Simulation summary

dissociation of adsorbed Co(CO)3(NO) into adsorbed Co(CO)2(NO) and CO on mixed Co/Si-terminated CoSi(100) precovered with 20.5 cobalt atoms per nm², slab cell with a surface area of 1.17 nm²
functional: optB88-vdW//rev-vdW-DF2
remark: the same calculation in rev-vdW-DF2 missed its lab check on clean surfaces' barriers
TS energy vs. gas-phase reactant: -3.54 eV

the reaction (CH3)3CNH2* → CH3C(CH2)(CH3)NH2* + H* on Ru(0001) precovered with 0.6 cymene per nm², 1.59 nm² cell, cymene: p-cymene
functional: r²SCAN+rVV10//rev-vdW-DF2
remark: the same calculation in rev-vdW-DF2 missed its lab check on clean surfaces' barriers; any barrier to entering the layer is left out
TS energy vs. gas-phase reactant: -0.78 eV

the reaction Si3H8* → SiH3SiH2SiH2* + H* on Ni/Si-terminated NiSi(111) precovered with 6.9 Cl per nm², 1.16 nm² cell
functional: RPBE//rev-vdW-DF2
remark: any barrier to entering the layer is left out
TS energy vs. gas-phase reactant: 1.05 eV

Cl loss from Ta(CH3)3Cl2* to give Ta(CH3)3Cl* and Cl* on the Si-terminated (10-12) facet of TaSi2 already carrying 6.5 I adatoms per nm², slab cell with a surface area of 1.53 nm²
functional: rev-vdW-DF2
remark: this method missed its lab check on clean surfaces' barriers; the saddle has no imaginary mode on a rigid slab; the surface itself rearranges; the layer rearranges into a higher form than its reference, and a lower one may exist; the search may have missed a lower arrangement of the layer; the saddle is mainly another motion than the bond's breaking
TS energy vs. gas-phase reactant: 1.29 eV

elementary reaction cyclo[CH2CH2CH2CH2CH2]_ads → cyclo[CH2CH2CH2CH2CH]_ads + H_ads over Mo/Si-terminated tetragonal-phase MoSi2(110)
functional: RPBE//rev-vdW-DF2
TS energy vs. gas-phase reactant: 1.47 eV

reaction ScCp2Cl* → Sc(cyclo[CCHCHCHCH])CpCl* + H* on Al/Sc-terminated Al3Sc(111) precovered with 2.5 (Cp) per nm², slab cell with a surface area of 2.03 nm²
functional: r²SCAN+rVV10//rev-vdW-DF2
remark: the same calculation in rev-vdW-DF2 missed its lab check on clean surfaces' barriers; the surface itself rearranges; any barrier to entering the layer is left out
TS energy vs. gas-phase reactant: 0.19 eV

reaction Rh(Me-amd)(CO)2* → Rh(Me-amd)(CO)* + CO* on Rh(111) precovered with 6.4 CH3 per nm², 1.57 nm² cell, Me-amd: N,N'-dimethylacetamidinate
functional: RPBE//rev-vdW-DF2
remark: the saddle has no imaginary mode on a rigid slab; any barrier to entering the layer is left out
TS energy vs. gas-phase reactant: 0.18 eV

the reaction NbF5* → NbF4* + F* on Si-terminated NbSi2(10-12) precovered with 6.5 CH3 per nm², 1.53 nm² cell
functional: r²SCAN+rVV10//rev-vdW-DF2
remark: the same calculation in rev-vdW-DF2 missed its lab check on clean surfaces' barriers; the surface itself rearranges; the layer rearranges into a higher form than its reference, and a lower one may exist; may include a further rebuilding of the surface; only an estimate, as no saddle converged
TS energy vs. gas-phase reactant: 0.39 eV

elementary step CH3CH2I* → CH2CH2I* + H* over Mo(110) in the presence of 1.7 adsorbed PhEt molecules per nm², 1.75 nm² cell, PhEt: ethylbenzene
functional: rev-vdW-DF2
remark: this method missed its lab check on clean surfaces' barriers; the layer rearranges into a higher form than its reference, and a lower one may exist; the search may have missed a lower arrangement of the layer; any barrier to entering the layer is left out; the saddle is mainly another motion than the bond's breaking; a reactant or product has no intact minimum; further bonds break past the saddle
TS energy vs. gas-phase reactant: -1.03 eV

Ir(acac)(CO)2* → Ir(acac)(CO)* + CO* on Ir(211) with 4.4 Al per nm² preadsorbed, 1.82 nm² cell, acac: acetylacetonate
functional: RPBE//rev-vdW-DF2
remark: only an estimate, as no saddle converged
TS energy vs. gas-phase reactant: -0.48 eV
TS energy shift, covered minus clean surface, gas-referenced: 1.50 eV

reaction SiH3Cl* → SiH2Cl* + H* on Si-terminated MnP-type RhSi(011) (axes b < a < c) precovered with 4.4 PF3 per nm², slab cell with a surface area of 1.58 nm²
functional: rev-vdW-DF2
remark: this method missed its lab check on clean surfaces' barriers; any barrier to entering the layer is left out
TS energy vs. gas-phase reactant: -0.13 eV

reaction Cu(dmap)2* → Cu(dmap)* + dmap* on Al-terminated θ-CuAl2(001) precovered with 5.5 C2H5 per nm², 1.83 nm² cell, dmap: 1-dimethylamino-2-propoxide
functional: optB88-vdW//rev-vdW-DF2
remark: the same calculation in rev-vdW-DF2 missed its lab check on clean surfaces' barriers; the surface itself rearranges; the layer rearranges into a higher form than its reference, and a lower one may exist; any barrier to entering the layer is left out
TS energy vs. gas-phase reactant: -0.76 eV

AlH(CH3)2(a) → AlH(CH3)(a) + CH3(a) on Al-terminated RuAl(100) with 11.2 adsorbed CO per nm², slab cell with a surface area of 1.07 nm²
functional: optB88-vdW//rev-vdW-DF2
remark: the same calculation in rev-vdW-DF2 missed its lab check on clean surfaces' barriers; the layer rearranges into a higher form than its reference, and a lower one may exist; the barrier may be too low, as DFT didn't follow the whole path
TS energy vs. gas-phase reactant: 1.68 eV

transfer of one fluorine atom from IrF6* to the surface, leaving IrF5*, on H-modified IrAl(110) (Al/Ir-terminated, 7.8 preadsorbed H/nm²), slab cell with a surface area of 1.02 nm²
functional: rev-vdW-DF2
remark: this method missed its lab check on clean surfaces' barriers; the layer rearranges into a higher form than its reference, and a lower one may exist
TS energy vs. gas-phase reactant: -4.27 eV

the reaction H2* → 2 H* on Al-terminated Al3Ta(110) precovered with 10.0 C per nm², 1.4 nm² cell
functional: optB88-vdW//rev-vdW-DF2
remark: the same calculation in rev-vdW-DF2 missed its lab check on clean surfaces' barriers; the surface itself rearranges; counts from the reactant's rearranged layer; may include a further rebuilding of the surface; a lower path may have been missed
TS energy vs. gas-phase reactant: 0.36 eV

the reaction Al(C2H5)3* → Al(C2H5)2* + C2H5* on Al-terminated Al3Ti(110) precovered with 7.1 Br per nm², 1.4 nm² cell
functional: rev-vdW-DF2
remark: this method missed its lab check on clean surfaces' barriers; the layer has a lower arrangement that the search missed; the surface itself rearranges; the search may have missed a lower arrangement of the layer; may include a further rebuilding of the surface; only an estimate, as no saddle converged
TS energy vs. gas-phase reactant: 0.65 eV

reaction Pt(CH3)3(Cp)* → Pt(CH3)2(Cp)* + CH3* on Si-terminated PtSi(011) (axes b < a < c) precovered with 17.7 Pt per nm², slab cell with a surface area of 1.58 nm²
functional: RPBE//rev-vdW-DF2
remark: the barrier may be far too high, as the path may not begin at the reactant's lowest pose
TS energy vs. gas-phase reactant: 1.06 eV

reaction Ti(N(CH3)2)2Cl2* → Ti(N(CH3)2)Cl2* + N(CH3)2* on Si-terminated C54-TiSi2(111) precovered with 7.3 CH3 per nm², slab cell with a surface area of 1.36 nm²
functional: optB88-vdW//rev-vdW-DF2
remark: the same calculation in rev-vdW-DF2 missed its lab check on clean surfaces' barriers; the layer has a lower arrangement that the search missed; the surface itself rearranges; counts from the reactant's rearranged layer; the top may be too high, as its layer is in a higher form than the reactant's; may include a further rebuilding of the surface; a lower path, on which other bonds change too, may exist
TS energy vs. gas-phase reactant: 2.66 eV

reaction AlI3* → AlI2* + I* on Al-terminated γ-TiAl(110) precovered with 8.8 CH3 per nm², slab cell with a surface area of 1.37 nm²
functional: r²SCAN+rVV10//rev-vdW-DF2
remark: the same calculation in rev-vdW-DF2 missed its lab check on clean surfaces' barriers; the layer has a lower arrangement that the search missed; the barrier may be too high, as the path starts above the reactants' lowest state; the saddle has no imaginary mode on a rigid slab; the surface itself rearranges; the search may have missed a lower arrangement of the layer; may include a further rebuilding of the surface; the layer is metastable; the slab's lower magnetic state isn't used
TS energy vs. gas-phase reactant: -0.53 eV